Simulation summary

A nearest-neighbor N_O–S_O pair in beta-gallium sesquioxide (charge 0, spin 1/2, on the O site with 3 Ga at a mean 1.91 Å and the O site with 3 Ga at a mean 1.87 Å, about C1 symmetry, nucleus: Ga with 2 O at 1.82 to 1.84 Å, 1 N at 1.86 Å and 1 S at 2.19 Å, 1.86 Å from the atom with the most spin) was studied in DD-PBE0 on HSE06 geometries (remark: this charge is never the stable one; the isotropic part lacks core polarization), where its isotropic hyperfine parameter a(⁶⁹Ga) equals -132 MHz and its Ga-69 dipolar hyperfine constant A_dip (A∥ = A_iso + 2A_dip) equals 2.72 MHz. Within DD-PBE0 on HSE06 geometries, a nearest-neighbor B_Ga–Zn_Ga pair in gallium mononitride (charge 0, spin 1/2, about C1 symmetry, nucleus: Ga with 4 N at 1.94 to 1.96 Å, 3.5 Å from the atom with the most spin) (remark: the isotropic part lacks core polarization) is found to have an isotropic hyperfine parameter a(⁶⁹Ga) of -10.5 MHz and a Ga-69 dipolar hyperfine constant A_dip (A∥ = A_iso + 2A_dip) of 0.48 MHz. As on Ga's site next to a vacancy of Ga in zinc-blende GaAs in F-43m (charge -2, spin 1/2, about Cs symmetry, nucleus: Ga with 4 As at 2.45 to 2.46 Å, 6.11 Å from the atom with the most spin, mean of 2 alike) was studied in hybrid DFT (HSE06) (remark: the isotropic part lacks core polarization), where its isotropic hyperfine parameter a(⁶⁹Ga) equals 54.5 MHz and its Ga-69 dipolar hyperfine constant A_dip (A∥ = A_iso + 2A_dip) equals 1.59 MHz.